Simulation summary

compound	symmetry	case	theory	remark	result
baddeleyite (ZrO2)	-	scandium at the zirconium position, charge 0, spin 1/2, about C1 symmetry, nucleus: O with 2 Zr at 2.02 to 2.05 Å and 1 Sc at 2.15 Å, 2.74 Å from the atom with the most spin	hybrid DFT (HSE06)	a lower, rearranged state exists	Fermi contact hyperfine coupling a_iso of ¹⁷O -3.90 MHz; ¹⁷O dipolar hyperfine coupling T (A∥ = a_iso + 2T) -5.05 MHz; ¹⁷O NQCC 0.77 MHz; EFG asymmetry parameter η 0.41; site spin magnetisation (Voronoi-cell integration) 0.027 electrons; s-orbital spin population in the atom's PAW sphere 0.001 electrons
alpha-quartz GeO2	P3121	Y on Ge's site next to Y on Ge's site, charge -1, spin 1/2, about C1 symmetry, nucleus: O with 2 Ge at 1.74 to 1.75 Å, 2.65 Å from the atom with the most spin	PBEsol on HSE06 geometries	this charge is never the stable one	Fermi contact hyperfine coupling a_iso of ¹⁷O -0.06 MHz; ¹⁷O dipolar hyperfine coupling T (A∥ = a_iso + 2T) -9.24 MHz; ¹⁷O NQCC -7.31 MHz; site spin magnetisation (Voronoi-cell integration) 0.053 electrons
monoclinic HfO2	P2_1/c	sulfur at the oxygen position neighboring fluorine at the oxygen position, charge 0, spin 1/2, on the O site with 3 Hf at a mean 2.08 Å and the O site with 3 Hf at a mean 2.08 Å, about C1 symmetry, nucleus: O with 4 Hf at 2.12 to 2.28 Å, 2.14 Å from the atom with the most spin	PBEsol on HSE06 geometries	this charge is never the stable one	Fermi contact hyperfine coupling a_iso of ¹⁷O 1.50 MHz; ¹⁷O dipolar hyperfine coupling T (A∥ = a_iso + 2T) -6.07 MHz; ¹⁷O NQCC -0.35 MHz; site spin magnetisation (Voronoi-cell integration) 0.074 electrons
zircon-type HfSiO4	-	scandium at the hafnium position, charge +1, spin 1, about C1 symmetry, nucleus: O with 1 Si at 1.65 Å and 2 Hf at 2.18 to 2.28 Å, 4.39 Å from the atom with the most spin	DD-PBE0 on HSE06 geometries	a lower, rearranged state exists	Fermi contact hyperfine coupling a_iso of ¹⁷O -19.3 MHz; ¹⁷O dipolar hyperfine coupling T (A∥ = a_iso + 2T) -19.6 MHz; ¹⁷O NQCC 3.27 MHz; site spin magnetisation (Voronoi-cell integration) 0.231 electrons
HfZrO4	Pc	Mg on Hf's site next to Si on Hf's site, polar orthorhombic phase, Hf and Zr in alternate (001) planes, charge -1, spin 1/2, about C1 symmetry, nucleus: O with 1 Si at 1.60 Å and 1 Zr at 2.20 Å, 2.72 Å from the atom with the most spin	DD-PBE0 on HSE06 geometries	this charge is never the stable one	Fermi contact hyperfine coupling a_iso of ¹⁷O -8.83 MHz; ¹⁷O dipolar hyperfine coupling T (A∥ = a_iso + 2T) -7.39 MHz; ¹⁷O NQCC -4.26 MHz; site spin magnetisation (Voronoi-cell integration) 0.040 electrons
quartz (SiO2)	P3_221	tin at the silicon position neighboring tin at the silicon position, charge -1, spin 1/2, about C1 symmetry, nucleus: O with 1 Si at 1.59 Å and 1 Sn at 1.95 Å, 3.04 Å from the atom with the most spin	hybrid DFT (HSE06)	a lower, rearranged state exists	Fermi contact hyperfine coupling a_iso of ¹⁷O -19.4 MHz; ¹⁷O dipolar hyperfine coupling T (A∥ = a_iso + 2T) -1.95 MHz; ¹⁷O NQCC -4.96 MHz; EFG asymmetry parameter η 0.51; site spin magnetisation (Voronoi-cell integration) 0.013 electrons; s-orbital spin population in the atom's PAW sphere 0.002 electrons
alpha-Al2O3	-	palladium at the aluminum position, charge -1, spin 1, about C3 symmetry, nucleus: O with 4 Al at 1.82 to 2.01 Å, 4.22 Å from the atom with the most spin, mean of 3 alike	hybrid DFT (HSE06)	-	Fermi contact hyperfine coupling a_iso of ¹⁷O -2.03 MHz; ¹⁷O dipolar hyperfine coupling T (A∥ = a_iso + 2T) -0.47 MHz; site spin magnetisation (Voronoi-cell integration) 0.005 electrons; p-orbital spin population in the atom's PAW sphere 0.003 electrons